First-principles data

DFT (r2SCAN) gives the (010) facet of monoclinic sodium antimony disulfide a VBM depth below vacuum of 4.72 eV.
DFT (r2SCAN) predicts that the (010) facet of PtSiP4 (P2_1/c) has a VBM depth below vacuum of 5.24 eV.
r2SCAN+U gives the (112) facet of β-chromium phosphate a VBM depth below vacuum of 7.34 eV.
r2SCAN+U predicts that the (0001) facet of W7O18(PO4)2 (P321) has a VBM depth below vacuum of 9.57 eV.
r2SCAN+rVV10 gives the (001) facet of LiMoOBr2F3 (P-1) a VBM depth below vacuum of 7.70 eV.
r2SCAN+rVV10 gives the (001) facet of WMo2Se2S4 (Cmcm) a VBM depth below vacuum of 5.53 eV.
DFT (r2SCAN) predicts that the (110) facet of V5Se2S6 (C2/m) has a VBM depth below vacuum of 5.31 eV.
DFT (r2SCAN) gives the (10-1) facet of Ga4NbO8 (C2/m) a VBM depth below vacuum of 4.11 eV.
DFT (r2SCAN) predicts that the (101) surface of Sr2Bi2CuTi3O12 (C2) has a VBM depth below vacuum of 5.70 eV.
r2SCAN+rVV10 predicts that the (001) facet of Ag3TaS4 (I-42m) has a VBM depth below vacuum of 6.01 eV.
DFT (r2SCAN) predicts that the (010) facet of Ca2PdH4 (Pnma) has a VBM depth below vacuum of 4.03 eV.
DFT (r2SCAN) predicts that the (100) facet of Cs3Al3OSe5 (P-1) has a VBM depth below vacuum of 4.27 eV.
DFT (r2SCAN) predicts that the (100) facet of Ca2MgN2 (P2_1/c) has a VBM depth below vacuum of 2.08 eV.
DFT (r2SCAN) predicts that the (114) facet of CuB3P2S2 (P-4m2) has a VBM depth below vacuum of 5.23 eV.
DFT (r2SCAN) gives the (110) facet of Sc2TiO5 (Cmc2_1) a VBM depth below vacuum of 6.41 eV.
r2SCAN+rVV10 predicts that the (100) facet of CsAgSe (Cmcm) has a VBM depth below vacuum of 4.46 eV.
r2SCAN+rVV10 predicts that the (0001) facet of Bi2CdTe4 (R-3m) has a VBM depth below vacuum of 5.46 eV.
r2SCAN+rVV10 gives the (010) facet of PbYBiZrO6 (P-1) a VBM depth below vacuum of 4.95 eV.
DFT (r2SCAN) gives the (10-10) facet of In3O3(BO3) (P6_3/m) a VBM depth below vacuum of 6.77 eV.
DFT (r2SCAN) gives the (110) facet of NbSb3O7 (P-1) a VBM depth below vacuum of 5.56 eV.
r2SCAN+U gives the (110) facet of NiGeO3 (C2/c) a VBM depth below vacuum of 7.02 eV.
DFT (r2SCAN) gives the (010) facet of BaSrW2O2N4 (Pc) a VBM depth below vacuum of 5.67 eV.
DFT (r2SCAN) predicts that the (100) facet of rocksalt calcium oxide has a VBM depth below vacuum of 4.26 eV.
r2SCAN+rVV10 gives the (001) facet of Cd2SbAs (P2_1/c) a VBM depth below vacuum of 4.67 eV.
DFT (r2SCAN) predicts that the (100) surface of Ag2SiTe2Se (Cmc21) has a VBM depth below vacuum of 5.23 eV.
r2SCAN+rVV10 predicts that the (001) facet of HfSnS3 (Pnma) has a VBM depth below vacuum of 5.70 eV.
r2SCAN+rVV10 predicts that the (110) facet of TlSe-type InGaSe2 has a VBM depth below vacuum of 4.67 eV.
DFT (r2SCAN) gives the (010) surface of GdBiFe2O6 (Pmn21) a VBM depth below vacuum of 5.60 eV.
r2SCAN+rVV10 predicts that the (100) facet of Ag2Ti2VO6(PO4) (C2) has a VBM depth below vacuum of 6.62 eV.
r2SCAN+rVV10 predicts that the (001) surface of Cs2NaNiPd2RhTe6 (C2/m) (no spin) has a VBM depth below vacuum of 2.68 eV.
r2SCAN+rVV10 gives the (0001) facet of MgMo2N4H2 (P-3m1) a VBM depth below vacuum of 2.08 eV.
DFT (r2SCAN) predicts that the (100) facet of massicot (lead(II) oxide) has a VBM depth below vacuum of 4.94 eV.